DFT results

Crystal & Symmetry & System & Method & Isotropic ¹³C hyperfine coupling a [MHz] & Axial ¹³C hyperfine coupling b (A∥ = a + 2b) [MHz] & Net spin on the atom (in its Voronoi cell) [electrons] \\
\hline
4H-SiC & - & complex formed by vanadium at the Si position and F at the C position, 4H polytype, charge +2, spin 1, on the hexagonal site of C and the quasi-cubic site of Si, about C1 symmetry, nucleus: C with 3 Si at 1.85 to 1.86 Å and 1 V at 2.00 Å, 2.0 Å from the atom with the most spin & DD-PBE0 on HSE06 geometries & -13.2 & 0.37 & -0.009 \\
C & Fd-3m & Be on C's site next to Sn on C's site, charge -1, spin 1/2, about C3v symmetry, nucleus: C with 3 C at 1.50 to 1.51 Å and 1 Sn at 1.93 Å, 3.3 Å from the atom with the most spin, mean of 3 alike & PBEsol on HSE06 geometries & 13.4 & 2.63 & 0.023 \\